[r2SCAN meta-GGA] amorphous oxide with a metal composition of In:Ga:Zn = 3:2:1, O atom (bonded to 2 In and 1 Ga; to 3 In and 1 Ga without the defect; 3.79 Å from the defect) at interstitial H (charge -1; as a hydroxyl; nearest metals In at 2.5 Å, In at 2.6 Å, Ga at 2.6 Å, In at 2.6 Å and In at 2.8 Å) (remark: not checked against measurements; a learned potential made the glass; it may ionize in a larger cell; metals trap two of the electrons, and in HSE06 such forms are almost never as stable as charge +1; without the cell's charged background, about 0.2 eV higher per unit of positive charge; with the core hole its sign may differ): initial-state O 1s core-level binding energy shift relative to the O average in the defect-free film = 0.01 eV, initial-state O 1s core-level shift (CLS) from the same atom's binding energy in the pristine structure = -0.26 eV
[rev-vdW-DF2] NH₂ on TaSi₂(101̄2) with Si termination and an N precoverage of 7.9 per nm², A = 1.53 nm² (remark: the surface itself rearranges; the search may have missed a lower arrangement of the layer; may include a further rebuilding of the surface): adsorbate net charge from Bader charge analysis = -0.79 e, ΔΦ (after minus before adsorption) = -0.26 eV, ω_max of the adsorbate (harmonic) = 3385 cm⁻¹
[a mean-field microkinetic model on RPBE//rev-vdW-DF2 (worse than guessing on published processes)] thermal ALD of TiSi2 on Si-terminated C49-TiSi2(021) (axes a < c < b) from TiCpCl3, then SiH3Cl, doses: 10 Pa for 2 s then 100 Pa for 10 s, with 5 s purges (remark: this model missed its lab check; the model has no sink for the precursor's carbon, so any that stays limits growth; saturation is unsure, as dense layers rebuild the surface; no growth of TiSi2; that may be false, as this functional puts deposition too far uphill; not yet steady): net Si GPC at 400 °C = -0.0087 atoms/nm², net Ti GPC at 400 °C = 0.00 atoms/nm²
[ωB97M-V//r2SCAN+rVV10] GaN (0001) terminated by OH on 75% of the top Ga sites and H₂O on the other 25%, reaction O-H* + AlMe3 → O-AlMe2* + CH4 (first ligand exchange), surface supercell of 1.05 nm² (remark: not checked against measurements; the polar slab has an unscreened field): overall reaction energy, from separated reactants to separated products = -2.87 eV, reaction energy ΔE, separated reactants → separated products, at the most favorable site found = -2.97 eV, E(adsorbed products) − E(separated reactants), before desorption = -3.07 eV, desorption energy of the gaseous product = 0.19 eV
[HSE06+D3(BJ)//r2SCAN+rVV10] In_n cluster (n = 4) adsorbed on a 1T-phase SnS₂ monolayer, most favorable adsorption geometry found, cluster unreacted with the surface (remark: the same calculation in r2SCAN+rVV10 missed its lab check; the program warned about an electronic state): cluster binding energy per atom vs. separated adatoms on the surface (positive = bound) = -0.09 eV, average energy per atom needed to remove all atoms of the cluster from the surface to vacuum as free atoms = 2.25 eV, E_2 + E_2 − E_N (adsorbed clusters, N the total number of atoms) = 0.12 eV
[ωB97M-V/C-PCM//B3LYP-D4] aqueous cleavage of the Ga-O bond of Ga(OH)2(H2O)-OSn(OH)3 (a cluster model of an oxide of In, Ga, Zn or Sn, such as IGZO or ITO) by H2O2 (keeping its O-O bond), extra explicit waters: 3, etchant: 1 M, mechanism: direct (no adduct), path: alternative to the lowest found (remark: this method missed its lab check; the metal has fewer neighbors than in many solids, so may react far more easily than its film; the metal may hold too few waters; ωB97M-V's barriers on metals are below measured ones; forms with a further bridge, which can be much lower, were left out): ΔG‡(25 °C, largest rise from reactants or any earlier minimum) = 60.0 kJ/mol
[r2SCAN meta-GGA] gallium at the coincidence-lattice interface of copper (111) with the (0001) face of β-phase Si₃N₄, 1 solute per 0.50 nm², 9:1 surface unit cell match, twist angle 0°, Si₃N₄ strain -0.3% and -0.3% (remark: this method missed its lab check; an idealized interface, with no sites tried inside the Si3N4; the fracture surfaces are metastable; may not be fully relaxed; the conductor would break within itself first; holds only for this coverage, as the guest rebuilds the face; includes a transfer of charge that parted faces wouldn't have): ΔW_sep per solute atom (Rice-Wang), solute on the Si₃N₄ fracture surface, negative for embrittlement = -0.93 eV, ΔW_sep (solute on the Si₃N₄ fracture surface) = -0.30 J m⁻²
[DD-PBE0 on r2SCAN geometries] manganese interstitial in amorphous Si₂N₂O, charge q = 0, average of all cells (remark: not checked against measurements; a learned potential made the glass; an electronic state is unsure; the guest binds to a flaw of the glass in some cells; the glass settles at the lowest site, which raises the barrier): activation barrier for moving 10 Å from the ground-state site = 3.09 eV
[r2SCAN ΔSCF] amorphous oxide with a metal composition of In:Ga:Zn = 2:3:1, Ga atom (neighbours O at 1.80, 1.81 and 1.93 Å; H at 1.65 Å; nearest metal Ga at 3.01 Å; 1.65 Å from the defect) at an O vacancy holding one H (charge +1; as H on metal; the missing O was bonded to 1 In, 2 Ga and 1 Zn; nearest metals Ga at 1.8 Å, Zn at 2.2 Å, In at 2.4 Å, Ga at 3.1 Å and Zn at 3.5 Å) (remark: not checked against measurements; a learned potential made the glass; includes a lasting rearrangement of the glass; without the cell's charged background, about 0.2 eV higher per unit of positive charge): ΔBE(Ga 2p) relative to the Ga mean in the defect-free film = 0.07 eV
[r2SCAN+rVV10] otherwise H-covered Si(001)-2×1, band of the umbrella of CH3 bonded to Si (one mode per cell) at the reacting site after the step SiH3CH3(g) → SiH3* + CH3* (at the two atoms of one dimer (bare Si and bare Si)), 2.4 nm² cell (remark: not checked against measurements; the product may have lower forms): infrared intensity I_⊥ (per cell, field perpendicular to the surface plane) = 5.5 km/mol
[HSE06 hybrid DFT] ordered In₀.₂₅Al₀.₇₅P (space group P4̄3m), Pb_Al, chemically ordered alloy (remark: this method missed its lab check): upper limit of the stable charge-state range = 1 e, q_min (lowest stable charge state) = -1 e
[transition-state theory on RPBE with PBEsol's prefactor] a single Nb adatom at a close-packed step of Ta(110) (remark: the same calculation in r2SCAN+rVV10 missed its lab check on barriers): per-path rate constant for interlayer hopping down the step at 25 °C = 2.2e-18 s⁻¹, per-path rate constant for interlayer hopping down the step at 100 °C = 2.6e-12 s⁻¹, per-path rate constant for interlayer hopping down the step at 250 °C = 2.3e-05 s⁻¹, per-path rate constant for interlayer hopping down the step at 400 °C = 0.16 s⁻¹